According to SevenNet-0 (machine-learned potential), Na₂BeGeO₄ (I-4) has an elastic constant C44 of 60.09 GPa, a Poisson's ratio (Hill average) of 0.287, a longitudinal speed of sound in a polycrystal of 6.199 km/s, a transverse speed of sound in a polycrystal of 3.387 km/s and an elastic Debye temperature of 496.6 K.
At the HSE06 level, In₂Si₇ (P-31m) shows a density of states within about 0.2 eV of the Fermi level of 0.309 states/eV per atom.
At the r²SCAN level, Cd3SbCl3 (Pm) shows a bulk modulus of 14 GPa.
According to B3LYP, Hg₃BeS₄ (I-42m) has a calculated smallest direct gap of 1.665 eV.
At the HSE06+D3 level, Si₂H₈N₂ (P2₁/c) shows a mean electron effective mass of 0.66 m_e.
According to MACE-MPA-0 (machine-learned potential), TiTa4 (Fmmm) has a formation energy of 0.0 eV/atom.
At the PBEsol level, TaTiRuO₆ (P4₂nm) (-0.5% equibiaxial strain in (001)) shows a volume of 11 Å³/atom.
According to PET-OMAD-S (machine-learned potential), Zn₇PbO₈ (P3m1) (+4.5% equibiaxial strain in (0001)) has an energy relative to the unstrained cell of 27.33 meV/atom and a mean in-plane stress, positive in tension of 7.338 GPa.